Compound, Symmetry, System, Theory, Remark, ΔE_sub [eV]
rhombohedral molybdenum diboride, -, "Sc substitutional on Mo, 1 in 8", BEEF-vdW, -, -0.56
Hg2Zn6S5Se3, R3m, "Te substitutional on Se (site 1 of 3), 1 in 9", vdW-DF-C09, doubtful: it includes the strain energy of another functional's geometry, 0.93
AgAlSSe, I212121, "Mg substitutional on Al, 1 in 8", r2SCAN+D3(BJ), -, 0.71
HfTiNi2Cu2In2, P-4m2, "Sn substitutional on In (site 1 of 2), 1 in 8", r2SCAN+SOC, doubtful: it includes the strain energy of another functional's geometry, -0.16
magnesium zinc oxide Mg2Zn5O7, C2/m, "In substitutional on Zn (site 1 of 3), 1 in 15", r²SCAN, doubtful, 1.71
D019 Ti3Sn, P63/mmc, "Pb substituting for Sn, 1 in 6", SCAN, doubtful: it includes the strain energy of another functional's geometry, 0.75
cadmium zinc selenide CdZn2Se3, P3m1, "Al substitutional on Zn (site 1 of 2), 1 in 8", GGA-PBEsol, -, 0.69
mitrofanovite Pt3Te4, R-3m, "Re substituting for Pt (next to 3 Pt and 3 Te), 1 in 12", GGA-PBEsol, -, 2.36
MgIn2Po4, I-4, "Cd substitutional on Mg, 1 in 5", r²SCAN, -, 0.72
strontium bismuth oxide Sr5Bi2O2, P4/mmm, "F substitutional on O, 1 in 8", r2SCAN+D3(BJ), -, -0.01
WMoNi2 intermetallic, P4/mmm, "vanadium substitutional on W, 1 in 8", GGA-PBEsol, -, -0.58
Al4P2AsSb, Amm2, "Se substitutional on As, 1 in 6", LDA, doubtful: it includes the strain energy of another functional's geometry, 0.11
Y8ZnAl2 intermetallic, P-1, "Sr substitutional on Y (next to 2 Al, 10 Y and 1 Zn), 1 in 24", PET-OMAD-S (machine-learned potential), -, 0.58
cadmium mercury selenide Cd3HgSe4, Pmn21, "Tl substitutional on Hg, 1 in 4", HSE, doubtful: it includes the strain energy of another functional's geometry, 0.72
Pb2SSe, Pm, "Te substitutional on S (site 1 of 3), 1 in 12", r²SCAN, -, 0.45
cadmium zinc oxide CdZnO2, Cm, "Ga substitutional on Cd (site 4 of 4), 1 in 8", PET-OMAD-S (machine-learned potential), -, -1.97
lanthanum yttrium lutetium oxide La2Y2Lu2O9, P-3m1, "Zr substitutional on Y, 1 in 6", HSE, -, 1.82
lithium antimonide Li2Sb, P-62c, "As substitutional on Sb (11-fold site), 1 in 12", GGA-PBEsol, -, -0.17
Sc4AsTe3, Cmmm, "Al substitutional on As, 1 in 4", GGA-PBEsol, -, 2.73
magnesium yttrium rhodium phosphide MgY2Rh4P3, C222, "Lu substitutional on Y, 1 in 6", GGA-PBEsol, doubtful: it relaxed to a cell whose proportions differ from the given one's by over 8%, 0.26
C40 CrSi2, P6222, "W substituting for Cr, 1 in 9", r²SCAN, -, 0.27
Pd2BiTe3, P-3m1, "Se substituting for Te, 1 in 18", r2SCAN+SOC, doubtful: it includes the strain energy of another functional's geometry, 0.06
MoPd2 intermetallic, I4/mmm, "In substitutional on Pd, 1 in 18", MACE-MPA-0 (machine-learned potential), -, -0.15
VHf2NbC4, P-1, "B substituting for C (next to 3 Hf, 1 Nb and 2 V), 1 in 16", MACE-MPA-0 (machine-learned potential), -, 0.49
scandium germanide Sc5Ge3, Fmmm, "Mn substitutional on Sc (14-fold site), 1 in 20", r²SCAN, "doubtful: the cells may be in different spin or electronic states, so their differences needn't come from the stated change", 0.65
Ba4SrInGa5, P-6m2, "Al substituting for Ga (3-fold site), 1 in 20", SG4, doubtful: it includes the strain energy of another functional's geometry, 0.46
ZrPS, C2/m, "Se substitutional on S, 1 in 10", LDA, doubtful: it includes the strain energy of another functional's geometry, 0.95
cobalt aluminum silicide Co2AlSi2, P-3m1, "Sn substitutional on Co, 1 in 12", OFR2, doubtful: it includes the strain energy of another functional's geometry, 4.54
Ti2Ag intermetallic, I4/mmm, "Na substitutional on Ag, 1 in 9", GGA-PBEsol, -, 1.72
Y5Ag intermetallic, P4/mmm, "Ta substitutional on Y (site 1 of 3), 1 in 20", r2SCAN+SOC, doubtful, 1.28
YInAl4N6, Cm, "Sc substituting for Al (site 1 of 2), 1 in 12", GGA-PBEsol, -, -0.04
Zn2SnSiP4, I-4, "In substitutional on Si, 1 in 5", r2SCAN-L, doubtful: it includes the strain energy of another functional's geometry, 0.88